| Compound | Space group | Case | Functional | Remark | Highest phonon wavenumber at q = 0 (without LO–TO splitting) [1/cm] |
|---|---|---|---|---|---|
| spinel Ni3O4 | - | ε_biax = +3% in the (001) plane | PET-OMat-S (machine-learned potential) | without LO-TO splitting | 579 |
| ordered In0.5Ga0.5Se0.5Te0.5 | P-6m2, hexagonal | - | LDA | without LO-TO splitting | 296 |
| ordered Rb0.5Na0.5PbF3 | P4/mmm, tetragonal | - | LDA | without LO-TO splitting | 447 |
| PNbS4 | I-4 | -1% biaxial strain in the (001) plane | PBEsol | without LO-TO splitting | 435 |
| Ge1 Mg1 N2 | P3m1, trigonal | +3% strain along [0001], no Poisson relaxation | r2SCAN | without LO-TO splitting | 812 |
| WC-type WN | - | +3.6% strain along [1-100], no Poisson relaxation | PET-MAD-S 1.6 (machine-learned potential) | without LO-TO splitting | 427 |
| ordered Mg0.4Zn0.6O | Imm2, orthorhombic | - | MACE-MPA-0 (machine-learned potential) | without LO-TO splitting | 550 |
| Ca1 Pd5 | P6/mmm, hexagonal | ε_biax = +0.8% in the (0001) plane | PBEsol | without LO-TO splitting | 271 |
| W3MoO12 | P4 | - | MACE-MPA-0 (machine-learned potential) | without LO-TO splitting | 1022 |
| Nb1 O6 Sr2 Zr1 | P4/mmm, tetragonal | - | SevenNet-l3i5 (machine-learned potential) | without LO-TO splitting | 662 |
| ordered W0.5Mo0.5STe | P3m1, trigonal | ε_biax = +4.5% in the (0001) plane | PBE+D3(BJ) | without LO-TO splitting | 389 |
| As1 Er1 La1 P1 | R3m, rhombohedral | - | SevenNet-0 (machine-learned potential) | without LO-TO splitting | 237 |